Calculated properties

Formula	Space group	Case	Method	Computed energy gap [eV]
PbCu2SiTe4	I222	-	PBEsol	0.00
ZrHf₃S₅Te₃	P3m1	+1.6% (0001) biaxial strain	HSE06+D3(BJ)	0.26
HfMn₂Sb₂ (hafnium manganese antimonide)	I4/mmm	-	WC	0.00
Zr5NiZn4	P4/mmm	-	r2SCAN	0.00